We ran r²SCAN+rVV10 on a (100)-oriented surface of Ca2 Mg1 Ni2 (No. 71) (d_slab = 12.4 Å) and found that its surface energy γ is 1.09 J/m².